(0 0 1)-oriented monoclinic lanthanum scandium borate surface (C2/c, monoclinic), 2 O termination above Sc, from the bulk band edges by HSE06 hybrid DFT -> conduction band minimum below the vacuum level 1.5 eV
(1 1 0)-oriented triclinic Ag3FeF8 surface (P1, triclinic), Ag termination above F, from the bulk band edges by r2SCAN meta-GGA -> conduction band minimum below the vacuum level 6.8 eV
NiB4O7 (Cmcm), (100) surface, ending in O over B, from the bulk band edges by HSE06 hybrid DFT -> conduction band minimum below the vacuum level 5.8 eV
zavaritskite (bismuth oxide fluoride) (P4/nmm, tetragonal), (1 0 1)-oriented surface, F termination above O, from the bulk band edges by r2SCAN meta-GGA -> conduction band minimum below the vacuum level 3.2 eV
(0 0 1)-oriented monoclinic aluminium tantalate surface (C2/m, monoclinic), 2 O termination above Al, from the bulk band edges by r2SCAN meta-GGA -> conduction band minimum below the vacuum level 2.9 eV
(10-11)-oriented rhombohedral Mg2SeS surface (R-3m, rhombohedral), a half layer of S termination above Mg, from the bulk band edges by HSE06 hybrid DFT -> conduction band minimum below the vacuum level 3.4 eV
(1 0 1)-oriented orthorhombic Ba(NH3)(BH4)2 surface (Pnma, orthorhombic), 2 H termination above a half layer of H and H, from the bulk band edges by HSE06 hybrid DFT -> conduction band minimum below the vacuum level 0.5 eV
(1 1 -1)-oriented monoclinic Cu2CdGeTe2Se2 surface (C2, monoclinic), CuTe termination above CuSe, from the bulk band edges by r2SCAN+rVV10 -> conduction band minimum below the vacuum level 5.1 eV
(1 1 2)-oriented tetragonal Ba2AgTeO6 surface (I4/m, tetragonal), O termination above O and O, from the bulk band edges by r2SCAN meta-GGA -> conduction band minimum below the vacuum level 5.7 eV
(1 1 0)-oriented orthorhombic indium orthovanadate surface (Cmcm, orthorhombic), a half layer of In termination above O, from the bulk band edges by r2SCAN meta-GGA -> conduction band minimum below the vacuum level 4.2 eV
Zn2InGaO5 (P63/mmc), (10-10) surface, ending in Zn2O3 over In2Ga2O4, from the bulk band edges by HSE06 hybrid DFT -> conduction band minimum below the vacuum level 4.2 eV
monoclinic Ca2MnAl2Si3O12(OH) (P2_1/m, monoclinic), (1 0 -1)-oriented surface, a half layer of Al termination above O, from the bulk band edges by r2SCAN+U -> conduction band minimum below the vacuum level 4.2 eV
(1 0 -2)-oriented delta-yttrium sesquisulfide surface, S termination above S and 2 S, from the bulk band edges by HSE06 hybrid DFT -> conduction band minimum below the vacuum level 4.4 eV
jeremejevite (Al6(BO3)5F3), (0001)-oriented surface, BO3 termination above 3 Al, from the bulk band edges by r2SCAN meta-GGA -> conduction band minimum below the vacuum level 1.3 eV
(1 0 0)-oriented Dion–Jacobson CsBiNb2O7 surface, a half layer of Cs termination above O, from the bulk band edges by r2SCAN meta-GGA -> conduction band minimum below the vacuum level 1.1 eV
(10-10)-oriented trigonal BaCu2GeS4 surface (P3_121, trigonal), a half layer of S termination above Ge, from the bulk band edges by r2SCAN meta-GGA -> conduction band minimum below the vacuum level 3.3 eV
(1 1 0)-oriented thortveitite-type manganese(II) pyroarsenate surface, 2 O termination above Mn, from the bulk band edges by r2SCAN+U -> conduction band minimum below the vacuum level 3.9 eV
Sr4As2Te (Fd-3m), (111) surface, ending in half a plane of As over Te, from the bulk band edges by r2SCAN+rVV10 -> conduction band minimum below the vacuum level 3.4 eV
(0 1 0)-oriented orthorhombic calcium gallium sulfide surface (Fddd, orthorhombic), S termination above Ga, from the bulk band edges by r2SCAN meta-GGA -> conduction band minimum below the vacuum level 3.6 eV
high-pressure clinoenstatite (magnesium metasilicate) (C2/c, monoclinic), (0 0 1)-oriented surface, O termination above 2 O, from the bulk band edges by r2SCAN meta-GGA -> conduction band minimum below the vacuum level 1.9 eV
(0 0 1)-oriented monoclinic Ba2Cu(PO4)2 surface (C2/m, monoclinic), O termination above O and Ba, from the bulk band edges by HSE06 hybrid DFT -> conduction band minimum below the vacuum level 2.8 eV
Y2Mo3O12 (Pba2), (100) surface, ending in O (out of 4 O) over O, half a plane of Y2Mo2O2, 3 O (out of 4 O) and O, from the bulk band edges by r2SCAN meta-GGA -> conduction band minimum below the vacuum level 3.9 eV
(1 0 2)-oriented tetragonal Zn3BeSe4 surface (I-42m, tetragonal), Se termination above Zn3BeSe2, from the bulk band edges by HSE06 hybrid DFT -> conduction band minimum below the vacuum level 3.4 eV
(1 0 0)-oriented orthorhombic Sr2LaTa3O11 surface (Immm, orthorhombic), Sr2LaTa3O11 termination above Sr2LaTa3O11, from the bulk band edges by HSE06 hybrid DFT -> conduction band minimum below the vacuum level 1.6 eV